Calculated properties

formula, symmetry, case, functional, largest lasting moment of a d shell in the paramagnet [μB], largest instantaneous moment of a d shell [μB], mass enhancement of the quasiparticles
LaNi2AsN, #63, -, PBEsol+DMFT, 0.122, 1.057, 1.425
MoCo2Al, Fm-3m, "(110) surface, 4.1 Å film", PBEsol+DMFT, 0.300, 1.811, 1.459